{"formula": "Ti4Nb4Zn", "sg": "I4/mmm", "case": "neutral Nb-on-Ti antisite, relative to the pure elements, supercell of 27 atoms", "xc": "r2SCAN meta-GGA", "formation energy E_f [eV]": -0.1}